Task: estimate the HISS result for Si5C (P-6m2).
Answer: density of electronic states g(E) within roughly 0.4 eV on either side of the Fermi level 0.028 states/eV per atom

Task: estimate the GGA-PBEsol result for TaVIr6Al4 (I4/mmm) (+2.4% uniaxial strain along [001]).
Answer: density of electronic states g(E) within roughly 0.4 eV on either side of the Fermi level 0.384 states/eV per atom, strain energy Es 6.207 meV per atom and uniaxial stress (tension positive) 6.083 GPa

Q: What does HSE give for Al3IrNb2 (P63/mmc)?
A: The density of electronic states g(E) within roughly 0.4 eV on either side of the Fermi level is 0.415 states/eV per atom.

Q: What does r²SCAN give for TaLu6O12 (R-3) (remark: doubtful: the average over energy may be far from the value at the Fermi level itself, and can even change the other way)?
A: The density of electronic states g(E) within roughly 0.4 eV on either side of the Fermi level is 0.489 states/eV per atom.

Q: What does r²SCAN+rVV10 give for Ag5CuHf6 (Cmm2)?
A: The density of electronic states g(E) within roughly 0.4 eV on either side of the Fermi level is 0.481 states/eV per atom.

Task: estimate the WC result for Y2Rh2PbSi (Imma).
Answer: density of electronic states g(E) within roughly 0.4 eV on either side of the Fermi level 0.732 states/eV per atom

Q: What does MS-B86bl give for CuCaO2 (Cmmm)?
A: The density of electronic states g(E) within roughly 0.4 eV on either side of the Fermi level is 0.174 states/eV per atom.

Task: estimate the MGGAC result for PbGeSi4 (P3m1).
Answer: density of electronic states g(E) within roughly 0.4 eV on either side of the Fermi level 0.089 states/eV per atom

Q: What does vdW-DF-cx give for VNb3Ta (Cm)?
A: The density of electronic states g(E) within roughly 0.4 eV on either side of the Fermi level is 1.468 states/eV per atom.

Task: estimate the r²SCAN result for In2AuCa (Cmcm).
Answer: density of electronic states g(E) within roughly 0.4 eV on either side of the Fermi level 0.301 states/eV per atom and Γ-point frequency of the computational cell's topmost phonon branch 179.4 cm-1

Q: What does AM05 give for CuPt-type Ga2SbAs (SL with (m, n) = (1, 1))?
A: The density of electronic states g(E) within roughly 0.4 eV on either side of the Fermi level is 0.051 states/eV per atom.

Task: estimate the HSE result for NiAg4 (Fmmm).
Answer: density of electronic states g(E) within roughly 0.4 eV on either side of the Fermi level 0.339 states/eV per atom

Task: estimate the HISS result for Pd9Al2Sn (P-3m1).
Answer: density of electronic states g(E) within roughly 0.4 eV on either side of the Fermi level 0.396 states/eV per atom and Γ-point frequency of the computational cell's topmost phonon branch 234.7 cm-1

Task: estimate the optB88-vdW result for Mo3SnS7Te (P3m1) (+1% uniaxial strain along [1-100]).
Answer: density of electronic states g(E) within roughly 0.4 eV on either side of the Fermi level 0.100 states/eV per atom

Task: estimate the GGA-PBEsol result for La6As2SbBi3 (C2/m) (at 3 GPa).
Answer: density of electronic states g(E) within roughly 0.4 eV on either side of the Fermi level 0.244 states/eV per atom

Q: What does HSE give for CrCu3TeSe3 (R3m)?
A: The density of electronic states g(E) within roughly 0.4 eV on either side of the Fermi level is 0.340 states/eV per atom, the degree of spin polarisation around EF is 54.19 %, the maximum site-projected spin moment is 2.601 Bohr magnetons and the energy of mixing ΔE_mix (reference states: CrCu3Se4 and CrCu3Te4, both in space group P-43m) is 0.878 meV per atom.